Q: What does DFT (r2SCAN) give for tetragonal lead diselenide (space group I4/mcm, #140) ((001) biaxial strain, ε = +0.75%)?
A: The lattice strain Δd/d0 of the (001) planes is -0.662 %.

Task: estimate the hybrid DFT (HSE06) result for tetragonal Li2GeMoN4 (space group I-4, #82) ((001) biaxial strain, ε = +2%).
Answer: lattice strain Δd/d0 of the (001) planes -1.876 %

Q: What does DFT (r2SCAN) give for tetragonal lutetium cobalt iridium germanide (LuCoIrGe2) (space group I-4m2, #119) ((001) biaxial strain, ε = +0.75%)?
A: The lattice strain Δd/d0 of the (001) planes is -0.592 %.

Task: estimate the DFT (r2SCAN) result for tetragonal yttrium scandium indium nitride (YScIn2N4) (space group P4/mmm, #123) ((001) biaxial strain, ε = +3.6%).
Answer: lattice strain Δd/d0 of the (001) planes -2.498 %

Task: estimate the DFT (PBEsol) result for tetragonal niobium vanadium fluoride (NbVF6) (space group I4/mmm, #139) ((001) biaxial strain, ε = +1.5%).
Answer: lattice strain Δd/d0 of the (001) planes -0.228 %

Task: estimate the DFT (PBEsol) result for tetragonal intermetallic Y3Rh2Ag (space group P4/mmm, #123) ((001) biaxial strain, ε = -1.5%).
Answer: lattice strain Δd/d0 of the (001) planes 1.668 %

Task: estimate the DFT (r2SCAN) result for SnCd4Se5 (space group I-4) (+3% biaxial strain in the (001) plane).
Answer: lattice strain Δd/d0 of the (001) planes -4.825 %

Q: What does DFT (r2SCAN) give for tetragonal K2BeGeTe4 (space group I-4, #82) ((001) biaxial strain, ε = +3%)?
A: The lattice strain Δd/d0 of the (001) planes is -3.804 %.

Task: estimate the DFT (r2SCAN) result for tetragonal tin silicide (SnSi2) (space group I-4m2, #119) ((001) biaxial strain, ε = -2%).
Answer: lattice strain Δd/d0 of the (001) planes 1.580 %

Q: What does DFT (r2SCAN) give for tetragonal silver aluminium selenide (space group P-4m2, #115) ((001) biaxial strain, ε = -1.5%)?
A: The lattice strain Δd/d0 of the (001) planes is 1.765 %.

Q: What does DFT (r2SCAN) give for tetragonal Ag2AlBS4 (space group I-4, #82) ((001) biaxial strain, ε = -1.5%)?
A: The lattice strain Δd/d0 of the (001) planes is 2.106 %.

Q: What does DFT (r2SCAN) give for PdCo8 (space group I4/mmm) (+1% biaxial strain in the (001) plane)?
A: The lattice strain Δd/d0 of the (001) planes is -1.271 %.

Q: What does DFT (r2SCAN) give for Si2CGe (space group I-42d) (-0.75% biaxial strain in the (001) plane)?
A: The lattice strain Δd/d0 of the (001) planes is 0.559 %.

Task: estimate the DFT (PBEsol) result for monoclinic Zn2TeSe (space group Cm, #8) ((001) biaxial strain, ε = +0.8%).
Answer: lattice strain Δd/d0 of the (001) planes -0.790 %

Q: What does DFT (r2SCAN) give for orthorhombic lead monoxide (space group Imm2, #44) ((001) biaxial strain, ε = +1.6%)?
A: The lattice strain Δd/d0 of the (001) planes is -2.374 %.

Task: estimate the DFT (r2SCAN) result for LaSbS2F2 (space group Pmn21) (+1.5% biaxial strain in the (001) plane).
Answer: lattice strain Δd/d0 of the (001) planes -1.746 %

Q: What does DFT (r2SCAN) give for tetragonal LaRu2GeP (space group I4mm, #107) ((001) biaxial strain, ε = -1%)?
A: The lattice strain Δd/d0 of the (001) planes is 1.159 %.

Q: What does DFT (r2SCAN) give for tetragonal NaLiAg2HfS4 (space group P-42m, #111) ((001) biaxial strain, ε = -1%)?
A: The lattice strain Δd/d0 of the (001) planes is 0.638 %.

Task: estimate the DFT (r2SCAN) result for tetragonal Mg4SeTe3 (space group I-42m, #121) ((001) biaxial strain, ε = -0.8%).
Answer: lattice strain Δd/d0 of the (001) planes 1.058 %

Q: What does DFT (r2SCAN) give for tetragonal intermetallic HfTiAu2 (space group P4mm, #99) ((001) biaxial strain, ε = -2.25%)?
A: The lattice strain Δd/d0 of the (001) planes is 2.893 %.

Task: estimate the DFT (r2SCAN) result for tetragonal intermetallic SrRhGa (space group P4/nmm, #129) ((001) biaxial strain, ε = +0.75%).
Answer: lattice strain Δd/d0 of the (001) planes -0.844 %

Q: What does hybrid DFT (HSE06) give for tetragonal MgCdSi2P4 (space group I-4, #82) ((001) biaxial strain, ε = +2.4%)?
A: The lattice strain Δd/d0 of the (001) planes is -3.244 %.

Q: What does DFT (r2SCAN) give for tetragonal niobium nitride (Nb4N5) (space group I4/m, #87) ((001) biaxial strain, ε = -0.8%)?
A: The lattice strain Δd/d0 of the (001) planes is 0.355 %.

Q: What does DFT (r2SCAN) give for tetragonal strontium magnesium platinum germanide (SrMgPtGe2) (space group I-4m2, #119) ((001) biaxial strain, ε = +1.5%)?
A: The lattice strain Δd/d0 of the (001) planes is -1.126 %.

Q: What does DFT (r2SCAN) give for KCd2InSe4 (space group I-42m) (+3% biaxial strain in the (001) plane)?
A: The lattice strain Δd/d0 of the (001) planes is -8.271 %.

Q: What does DFT (r2SCAN) give for tetragonal intermetallic VCrNi8 (space group P4/m, #83) ((001) biaxial strain, ε = +1.2%)?
A: The lattice strain Δd/d0 of the (001) planes is -1.524 %.

Q: What does DFT (r2SCAN) give for monoclinic Cs2WO2S2 (space group C2/c, #15) ((001) biaxial strain, ε = -1.5%)?
A: The lattice strain Δd/d0 of the (001) planes is 0.944 %.

Task: estimate the DFT (r2SCAN) result for tetragonal Ca2SSe (space group P4/mmm, #123) ((001) biaxial strain, ε = -0.75%).
Answer: lattice strain Δd/d0 of the (001) planes 0.258 %

Q: What does DFT (r2SCAN) give for tetragonal silver copper iodide (AgCu2I4) (space group P-42m, #111) ((001) biaxial strain, ε = +1.2%)?
A: The lattice strain Δd/d0 of the (001) planes is -1.743 %.

Task: estimate the DFT (r2SCAN) result for CuAu-type copper indium diselenide ((001) biaxial strain, ε = -3%).
Answer: lattice strain Δd/d0 of the (001) planes 3.855 %

Q: What does hybrid DFT (HSE06) give for tetragonal copper indium aluminum selenide (Cu2InAlSe4) (space group I-4, #82) ((001) biaxial strain, ε = -0.75%)?
A: The lattice strain Δd/d0 of the (001) planes is 0.905 %.

Task: estimate the hybrid DFT (HSE06) result for tetragonal BaAg2SiSe4 (space group I-42m, #121) ((001) biaxial strain, ε = +0.5%).
Answer: lattice strain Δd/d0 of the (001) planes -0.715 %